Calculated properties

Formula & Space group & System & Functional & Remark & Result \\
\hline
In2Al5As7 & Cm & - & HSE06 & - & computed widest gap near the Fermi level 1.988 eV; computed gap between filled and empty levels 1.988 eV \\
Ba$_{3}$Mg$_{2}$Al$_{7}$ & R$\bar{3}$m & substitutional silicon on the aluminum site (6-fold site), sublattice concentration 1/28 & AM05 & - & density of states within about 0.4 eV of the Fermi level 0.460 states/eV per atom \\
Ti3SiC & Cmcm & - & PBEsol & - & density of states within about 0.4 eV of the Fermi level 0.603 states/eV per atom \\
K4CdBi2 & R-3m & (11-20) surface, 6.1 Å film & HSE06 & - & ionization energy 2.84 eV \\
NaBTiO$_{4}$(100) surface & I$\bar{4}$ & 4.9-Å-thick slab & HSE06 & - & surface energy 0.50 J/m2 \\
Sb2STe2 & - & sheet & LAK & doubtful & ionization energy 5.45 eV \\
Zr$_{3}$GeSi & Cmmm & - & MACE-MPA-0 (machine-learned potential) & - & formation energy -0.86 eV/atom \\
Pt$_{4}$PdCu$_{4}$ & I4/mmm & neutral copper vacancy, simulation box of 27 atoms & r2SCAN & - & density of states within about 0.4 eV of the Fermi level 0.789 states/eV per atom \\
MgCd$_{2}$HgS$_{4}$ & Pm & substitutional bismuth on the magnesium site, sublattice concentration 1/4 & r2SCAN & - & computed widest gap near the Fermi level 1.587 eV; computed gap between filled and empty levels 0.000 eV \\
VPd$_{2}$NiGe$_{2}$(001) surface & P$\bar{4}$m2 & 6.6-Å-thick slab & HSE06 & - & net magnetic moment 0.46 μB/atom \\
V$_{5}$W$_{4}$Ru & - & (101)-oriented film, around 9 Å thick, {510} surface in the parent cubic setting, substitutional Cr on the outermost V sites & PBEsol & - & density of states within about 0.2 eV of the Fermi level 0.920 states/eV per atom; spin polarisation near the Fermi level 11.35 %; largest spin moment on one atom 2.716 μB \\
SrMg9Pd3 & P-1 & neutral Mg vacancy (next to 7 Mg and 3 Pd), 26-atom cell & PBEsol & - & mean outward shift of the defect site's first shell of neighbours -0.081 Å; largest shift of a host atom 0.461 Å \\
vanadium (V) & - & (0001)-oriented film, ~11 Å thick & LDA & - & density of states within about 0.2 eV of the Fermi level 1.551 states/eV per atom \\
BaCuSeF & P4/nmm & - & SevenNet-l3i5+D3(BJ) (machine-learned potential) & - & formation energy -2.06 eV/atom \\
Zr$_{2}$MoCu & - & (110)-oriented film, ~7 Å thick, outermost Cu replaced by Au & vdW-DF3-opt2 & - & work function 4.53 eV \\
RuWNiCuAl$_{4}$ & Fmm2 & - & PBEsol & - & bulk modulus 173 GPa \\
AlBiSe & - & 2D form & WC & - & electron affinity 3.13 eV \\
MgZn7O8 & I-42m & - & r2SCAN & - & lattice constant a 4.554 Å; lattice constant c 18.20 Å \\
Sn$_{4}$HfZr$_{3}$S$_{12}$ & Pm & - & PET-OMAD-S (machine-learned potential) & - & volume 23.0 Å³/atom \\
ZrCuSn(11$\bar{2}$0) surface & P$\bar{6}$m2 & 4.4-Å-thick slab & r2SCAN & - & mean distance to the nearest neighbour 2.749 Å; distance between the film's outermost nuclei 2.959 Å; shortest distance between two atoms 2.743 Å \\
Mg$_{2}$Ir$_{2}$Si & P4/mbm & - & revTPSS & - & density of states within about 0.4 eV of the Fermi level 0.413 states/eV per atom \\
GeSiCSn(100) surface & Pmm2 & 5.4-Å-thick slab & PET-MAD-S 1.6 (machine-learned potential) & - & surface energy 0.95 J/m2 \\
TiIrCoGe & I$\bar{4}$m2 & - & LDA & doubtful: it includes the strain energy of another functional's geometry & formation energy -0.62 eV/atom \\
Ba6IrO2 & C2/m & Ca substituting for Ba (next to 3 O), 1 in 18 & r2SCAN & - & substitution energy -0.01 eV \\